DFT (PBEsol) run on Sn2GeTe3 [C2/c] finished: formation enthalpy = -0.21 eV per atom
DFT (r2SCAN) run on Rb4PtAs2 [R-3m] finished: formation enthalpy = -0.50 eV per atom
hybrid DFT (HSE06) run on Ta2CoAl4 [Cm] finished: formation enthalpy = -0.28 eV per atom
LAK run on Cd4HfSiO8 [P2/m] (remark: doubtful: it includes the strain energy of another functional's geometry) finished: formation enthalpy = -2.16 eV per atom